{"formula": "clean (100) surface of TiN", "case": "one impact of a neutral 25 eV Xe atom, incident along the normal, aimed at a point 0.1 Å from the highest Ti atom, on a line that passes 0.10 Å from Ti 0.2 Å below the top and 0.10 Å from N 2.2 Å below the top, slab at 0 K, at the moment of the greatest force on the projectile", "xc": "PBEsol on r²SCAN geometries", "remark": "not checked against measurements; one trajectory, not a mean", "E_pot relative to the resting slab plus the isolated projectile [eV]": 9.07}
{"formula": "Si(100)-(2×1), with one Br on each dimer atom", "case": "one impact of a neutral 50 eV Ar atom, incident at 30° from the normal, on a line that passes 1.79 Å from Br 2.1 Å above the top and 1.40 Å from Si at the top, slab at 0 K, at the moment of the greatest force on the projectile", "xc": "r²SCAN+rVV10 on r²SCAN geometries", "remark": "not checked against measurements; one trajectory, not a mean", "E_pot relative to the resting slab plus the isolated projectile [eV]": 24.78}
{"formula": "bare amorphous Al2O3", "case": "one impact of a neutral 35 eV Ar atom, incident along the normal, on a line that passes 0.79 Å from O 0.6 Å below the top and 0.88 Å from Al 1.2 Å below the top, slab at 0 K, at the moment of the greatest force on the projectile", "xc": "r²SCAN+rVV10 on r²SCAN geometries", "remark": "not checked against measurements; one trajectory, not a mean; a learned potential made the glass", "E_pot relative to the resting slab plus the isolated projectile [eV]": 17.42}
{"formula": "structurally reorganized variant of NH2- and NH-bearing amorphous Si3N4", "case": "one impact of a neutral 5 eV O atom, incident along the normal, aimed at a point 0.1 Å from the highest Si atom, on a line that passes 0.60 Å from H 0.7 Å above the top and 0.66 Å from N at the top, slab at 0 K, at the moment of the greatest force on the projectile", "xc": "r²SCAN+rVV10 on r²SCAN geometries", "remark": "not checked against measurements; one trajectory, not a mean; a learned potential made the glass", "E_pot relative to the resting slab plus the isolated projectile [eV]": 1.98}